1. Zr2PtZn [P4mm]: GGA-PBE crystallographic density D$_x$ 9.720 g cm⁻³, mean nearest-neighbour distance 2.828 Å, unit cell dimension a 3.402 Å, c lattice constant 6.538 Å, mean bond length between the Zr site and its 14 nearest neighbours 3.154 Å
2. silver antimony selenide (AgSbSe$_2$) [P3m1]: GGA-PBE crystallographic density D$_x$ 5.196 g cm⁻³, mean nearest-neighbour distance 2.636 Å, unit cell dimension a 4.758 Å, c lattice constant 6.316 Å, mean bond length between the Ag site and its 4 nearest neighbours 2.776 Å; vs measured: AgSbSe2 (halite, Fm-3m): density = 6.6 g/cm³
3. BaZnF2Cl2 [R-3m]: GGA-PBEsol crystallographic density D$_x$ 3.752 g cm⁻³, mean nearest-neighbour distance 2.295 Å, unit cell dimension a 5.141 Å, c lattice constant 18.07 Å, mean bond length between the Zn site and its 2 nearest neighbours 2.130 Å
4. BeMg$_3$S$_3$Se [R3m]: GGA-PBEsol crystallographic density D$_x$ 2.518 g cm⁻³, mean nearest-neighbour distance 2.330 Å, unit cell dimension a 3.886 Å, c lattice constant 38.90 Å, mean bond length between the Mg site and its 4 nearest neighbours 2.450 Å
5. Ge$_3$Pb$_3$Si$_4$ [Imm2]: GGA-PBE crystallographic density D$_x$ 5.771 g cm⁻³, mean nearest-neighbour distance 2.542 Å, unit cell dimension a 4.116 Å, b lattice parameter 4.231 Å, c lattice constant 31.45 Å, mean bond length between the Pb site and its 4 nearest neighbours 2.819 Å
6. K$_4$P$_2$Pb [R$\bar{3}$m]: GGA-PBEsol crystallographic density D$_x$ 2.724 g cm⁻³, mean nearest-neighbour distance 3.033 Å, unit cell dimension a 5.603 Å, c lattice constant 28.63 Å, mean bond length between the Pb site and its 2 nearest neighbours 2.640 Å
7. copper indium diselenide (CuInSe$_2$) [C2/m]: GGA-PBE crystallographic density D$_x$ 6.660 g cm⁻³, mean nearest-neighbour distance 2.642 Å, unit cell dimension a 6.902 Å, b lattice parameter 3.847 Å, c lattice constant 6.780 Å, interaxial angle β in the conventional cell 111.3 deg; vs measured: CuInSe2 (I-42d): density = 5.75 g/cm³
8. Bi$_2$ClIO$_2$ [Pmn2$_1$]: r2SCAN+D3(BJ) crystallographic density D$_x$ 7.425 g cm⁻³, mean nearest-neighbour distance 2.464 Å, unit cell dimension a 3.885 Å, b lattice parameter 7.602 Å, c lattice constant 9.273 Å, mean bond length between the O site and its 3 nearest neighbours 2.232 Å
9. AlN$_3$Y$_2$ [Immm]: GGA-PBEsol crystallographic density D$_x$ 5.452 g cm⁻³, mean nearest-neighbour distance 2.226 Å, unit cell dimension a 3.240 Å, b lattice parameter 4.780 Å, c lattice constant 9.708 Å, mean bond length between the Y site and its 6 nearest neighbours 2.369 Å
10. SSeTi [P$\bar{3}$m1]: PBE+D3(BJ) crystallographic density D$_x$ 4.585 g cm⁻³, mean nearest-neighbour distance 2.476 Å, unit cell dimension a 3.413 Å, c lattice constant 11.41 Å, mean bond length between the Ti site and its 6 nearest neighbours 2.476 Å
11. B$_2$NSb [P3m1]: rev-vdW-DF2 crystallographic density D$_x$ 4.776 g cm⁻³, mean nearest-neighbour distance 2.053 Å, unit cell dimension a 2.745 Å, c lattice constant 16.77 Å, average first-shell bond length around the Sb site 2.603 Å
12. AlInN2 [P4/mmm]: GGA-PBE crystallographic density D$_x$ 6.392 g cm⁻³, mean nearest-neighbour distance 2.225 Å, unit cell dimension a 3.148 Å, c lattice constant 4.450 Å, mean bond length between the Al site and its 6 nearest neighbours 2.226 Å
13. rock-salt calcium sulfide [Fm$\bar{3}$m]: GGA-PBEsol crystallographic density D$_x$ 2.682 g cm⁻³, mean nearest-neighbour distance 2.816 Å, unit cell dimension a 5.632 Å, mean bond length between the Ca site and its 6 nearest neighbours 2.816 Å; vs measured: density = 2.59 g/cm³ (oldhamite, cubic), a = 5.69 Å (cubic)
14. S$_2$Sn$_3$Te [I4/mmm]: LDA crystallographic density D$_x$ 5.909 g cm⁻³, mean nearest-neighbour distance 2.842 Å, unit cell dimension a 4.185 Å, c lattice constant 17.58 Å, mean bond length between the Sn site and its 6 nearest neighbours 2.952 Å
15. MoO$_6$W [P4/nmm], ordered P4/nmm structure with 33% unlike-atom pairs: GGA-PBEsol crystallographic density D$_x$ 5.596 g cm⁻³, mean nearest-neighbour distance 1.811 Å, unit cell dimension a 5.287 Å, c lattice constant 7.978 Å
16. CuSbI4 [P2/m]: LDA crystallographic density D$_x$ 5.900 g cm⁻³, mean nearest-neighbour distance 2.815 Å, unit cell dimension a 6.658 Å, b lattice parameter 4.089 Å, c lattice constant 7.177 Å, interaxial angle β in the conventional cell 93.60 deg